Simulation summary

According to r2SCAN on HSE06 geometries, a tin–nitrogen defect pair (SnSi–NSi) in diamond cubic Si (charge 0, spin 1/2, about C3v symmetry, nucleus: Si with 3 Si at 2.33 to 2.34 Å and 1 Sn at 2.54 Å, 2.54 Å from the atom with the most spin, mean of 3 alike) has an atomic spin population (Voronoi partitioning) of 0.039 electrons.
At the DD-PBE0 on HSE06 geometries level, interstitial C in beta-Si3N4 (P63/m) (charge +3, spin 1/2, about Cs symmetry, nucleus: Si with 4 N at 1.70 to 1.86 Å, 2.83 Å from the atom with the most spin, mean of 2 alike) shows an atomic spin population (Voronoi partitioning) of 0.013 electrons.
According to r2SCAN on HSE06 geometries, La on Hf's site in monoclinic HfO2 (P21/c) (charge 0, spin 1/2, about C1 symmetry, nucleus: Hf with 7 O at 2.02 to 2.46 Å, 2.04 Å from the atom with the most spin) has an atomic spin population (Voronoi partitioning) of -0.012 electrons.
According to HSE06, Ga on Si's site next to N on O's site in alpha-quartz SiO2 (P3221) (charge 0, spin 1, about C1 symmetry, nucleus: Si with 3 O at 1.59 Å and 1 N at 1.77 Å, 1.77 Å from the atom with the most spin) has an atomic spin population (Voronoi partitioning) of 0.009 electrons, a s-orbital spin population in the atom's PAW sphere of -0.006 electrons, an atomic p spin population ρ_p (PAW sphere) of -0.011 electrons and a N_d↑ − N_d↓ in the atom's PAW sphere of 0.007 electrons.
According to r2SCAN on HSE06 geometries, the tungsten interstitial (W_i) in 4H-SiC (P63mc) (4H polytype, charge +3, spin 1/2, about Cs symmetry, nucleus: C with 4 Si at 1.83 to 1.90 Å, 3.94 Å from the atom with the most spin, mean of 2 alike) has an atomic spin population (Voronoi partitioning) of 0.017 electrons.
At the PBEsol on HSE06 geometries level, a vacancy–aluminum defect pair (VN–AlSi) in Si2N2O (Cmc21) (charge -1, spin 1/2, about C1 symmetry, nucleus: Si with 1 O at 1.63 Å and 3 N at 1.70 to 1.72 Å, 5.81 Å from the atom with the most spin) shows an atomic spin population (Voronoi partitioning) of 0.011 electrons.